## m-ZrO2, Ru-for-Zr substitution (Ru_{Zr}), charge +1, spin 3/2, about C1 symmetry, nucleus: Zr with 7 O at 2.05 to 2.33 Å, 3.37 Å from the atom with the most spin
HSE results
remark: hardly checked against measurements for such a metal; the isotropic part is numerically unsure by about 3 MHz; the isotropic part lacks core polarization
isotropic hyperfine parameter a for zirconium-91: -4.58 MHz

## HfZrO4 (space group Pc), F on O's site next to Ga on Hf's site, polar orthorhombic phase, Hf and Zr in alternate (001) planes, charge -1, spin 1/2, on the O site with 2 Hf and 1 Zr at a mean 2.11 Å, about C1 symmetry, nucleus: Zr with 7 O at 2.01 to 2.30 Å, 3.45 Å from the atom with the most spin
HSE results
remark: this charge is never the stable one; the isotropic part is numerically unsure by about 3 MHz; the isotropic part lacks core polarization
isotropic hyperfine parameter a for zirconium-91: -2.79 MHz